{"formula": "reaction cyclo[CCCHCHCH]* → CCHCHCHC* on Mo(110) precovered with 10.7 O per nm²", "case": "1.12 nm² cell", "xc": "rev-vdW-DF2", "remark": "the layer has a lower arrangement that the search missed", "magnitude of the transition state's imaginary frequency (rigid slab) [cm-1]": 311, "net Bader charge on the adsorbate in the transition state [e]": -1.04}
{"formula": "the reaction Ru(CH2CHCHCH2)(PhEt)* → Ru(CH2CHCHCH)(PhEt)* + H* on Ru(0001) precovered with 0.6 PhEt per nm²", "case": "1.59 nm² cell, PhEt: ethylbenzene", "xc": "rev-vdW-DF2", "magnitude of the transition state's imaginary frequency (rigid slab) [cm-1]": 748, "zero-point correction to the forward barrier [eV]": -0.14}